Computed values

Crystal  Symmetry  Method  λ⟨ω²⟩ (r2SCAN) [meV²]  ω_log (r2SCAN) [meV]  Defect-free depairing current density jdp [MA/cm²]
hexagonal ZrReGe  #189  r2SCAN meta-GGA  131  19.6  0.00